Computed values

| Compound | System | Theory | Remark | Activation energy for reaction out of the adsorbed state from the Arrhenius equation at 250 °C [eV] | Base-10 logarithm of the unimolecular rate constant from the adsorbed state in s⁻¹ at 250 °C | Common logarithm of the rate coefficient for the reverse process (per second) at 250 °C | log10 of the reaction probability per impingement at T = 250 °C |
|---|---|---|---|---|---|---|---|
| amorphous HfO2 with 6.7 OH/nm² | reaction O-H* + Si2H6 → O-SiH2(SiH3)* + H2, 1.19 nm² supercell, gas pressure 10 Pa | transition-state theory on ωB97M-V//r2SCAN+rVV10 | r2SCAN+rVV10 missed its lab check on sticking probabilities; one patch of a glass that a learned potential made | 0.92 | 1.8 | 2.2 | -7.9 |